Q: What does r²SCAN+rVV10 give for DyCsSe2 (R-3m, rhombohedral)?
A: The V/N is 31.8 Å³ per atom.

Q: What does DFT (r2SCAN) give for FeLiK4Si2O8 (Pca2_1, orthorhombic)?
A: The calculated band-gap energy is 2.35 eV.

Task: estimate the DFT (r2SCAN) result for CdPt2Ti (I4/mmm, tetragonal).
Answer: magnetic moment 0.00 μB per atom

Q: What does DFT (r2SCAN) give for Pt8Ni3Co3 (C2/m, monoclinic)?
A: The V/N is 13.7 Å³ per atom.

Q: What does r²SCAN+rVV10 give for MoSm6O12 (R-3, rhombohedral)?
A: The ρ_calc is 7.22 g/cm3 and the energy above the convex hull of competing phases is -1 meV/atom.

Q: What does r²SCAN+D4 give for AlCuP2Se6 (R3, rhombohedral)?
A: The V/N is 23.2 Å³ per atom.

Task: estimate the DFT (r2SCAN) result for AlInP2 (Pmn2_1, orthorhombic).
Answer: formation energy -0.54 eV atom⁻¹

Task: estimate the hybrid DFT (HSE06) result for AuLiF6 (R-3, rhombohedral).
Answer: calculated band-gap energy 4.27 eV

Q: What does hybrid DFT (HSE06) give for InCsS2 (C2/c, monoclinic)?
A: The calculated band-gap energy is 3.28 eV.

Task: estimate the r²SCANh result for FeVO4 (P-1).
Answer: calculated direct band gap 3.19 eV, ρ_calc 3.08 g/cm3 and energy above the convex hull of competing phases 16 meV/atom
As measured, FeVO4 (phase I, P-1) has a band gap of 2.1 eV. As measured, FeVO4 (phase not stated) has a density of 3.65 g/cm³ (crystalline phase).

Q: What does r²SCAN+U+rVV10 give for tenorite (CuO)?
A: The bulk modulus B0 is 117 GPa.

Task: estimate the r²SCAN+U result for TiHfMg2O6 (R3, rhombohedral).
Answer: bulk modulus B0 172 GPa

Task: estimate the DFT (r2SCAN) result for the SrIBr (0001) surface (P-3m1, trigonal).
Answer: ionisation energy 6.97 eV

Q: What does DFT (r2SCAN) give for Li6Nb2O7 (P-1)?
A: The ρ_calc is 3.82 g/cm3, the energy above the convex hull of competing phases is 67 meV/atom and the E_coh is 5.24 eV atom⁻¹.

Q: What does DFT (r2SCAN) give for the HfBaNaSbO6 (102) surface (P4/nmm, tetragonal)?
A: The E_surf is 1.48 J m-2.

Q: What does r²SCAN+rVV10 give for MoW3Se8 (P-6m2, hexagonal)?
A: The V/N is 20.7 Å³ per atom.